First-principles data

- Ga1 Ni5 Se2, neutral Se-site vacancy in a sheet, 32-atom cell, from the pure elements: r2SCAN meta-GGA defect formation enthalpy ΔHf 2.8 eV
- Sc4PdGa3 in Pmm2, neutral Ga vacancy (site 1 of 3), 32-atom cell, from the pure elements: PET-MAD-S 1.6 (machine-learned potential) defect formation enthalpy ΔHf 2.0 eV
- Sr2CuF6 in Cmce, neutral F vacancy (3-fold site), 36-atom cell, from the pure elements: SevenNet-0 (machine-learned potential) defect formation enthalpy ΔHf 3.2 eV
- Cd7 S8 Zn1 in No. 44, neutral Cd-site vacancy (site 2 of 4), 32-atom cell, from the pure elements: WC (remark: doubtful: it includes the strain energy of another functional's geometry) defect formation enthalpy ΔHf 2.5 eV